Calculated properties

TiIrAs (space group P-62m); PET-OMat-S (machine-learned potential); bulk modulus K 184 GPa
tetragonal NiPd2 (space group No. 139), +2% uniaxial strain along [001]; HSE06 hybrid DFT; theoretical band gap 0.0 eV
trigonal AcF2I (space group No. 164), -0.8% uniaxial strain along [1-100]; r²SCAN+D3(BJ); mean transverse strain ε_trans 0.225 %
monoclinic F4SbTl (space group No. 5), on the lattice of TlAsF4; r²SCANh; theoretical band gap 4.8 eV
monoclinic Ga2P3ScZr6 (space group No. 12); DFT (PBEsol); Debye temperature from elastic constants 296.0 K
trigonal GaHRbSb (space group No. 156); DFT (PBEsol); E_f -0.3 eV atom⁻¹
orthorhombic MgPd5 (space group No. 65), at 1.5 GPa; HSE06 hybrid DFT; lowest optical phonon frequency at Γ (imaginary shown as negative) 114.5 cm⁻¹
hexagonal PSi2Ti6 (space group No. 189), on the lattice of Ti6Ga2P; DFT (PBEsol); phonon resistivity ρph perpendicular to c at T = 300 K 70.67 micro-ohm cm; c-axis electron-phonon resistivity at 300 K 16.55 micro-ohm cm; total EPC strength λ 0.176; electronic MFP λe (T = 300 K) 8.431 nm